Computed values

GaN with an amorphous B0.8Al0.2O1.5 overlayer by DFT-r2SCAN (remark: a learned potential made the glass) -> insulator mass density ρ 1.84 g cm⁻³, ε_inf (insulator) 2.09
4H-SiC with an amorphous Si0.8La0.2O1.38N0.35 overlayer by DFT-r2SCAN (remark: a learned potential made the glass) -> insulator mass density ρ 3.29 g cm⁻³, ε_inf (insulator) 2.83